Calculated properties

MgZr2As2(1 0 0) surface (P4/mbm), thickness t = 14.6 Å / SG4 (remark: doubtful: it includes the strain energy of another functional's geometry) / E_surf 1.64 J m⁻²
ordered Au2Sn0.5Si0.25Ge0.25Sb (C2/m) / DFT-PBEsol / K0 97 GPa